tetragonal TaNb2CrN2(1 0 0) surface (P4/nmm), t_film = 6.1 Å; DFT-HSE06; density of states within about 0.2 eV of the Fermi level 0.583 states/eV per atom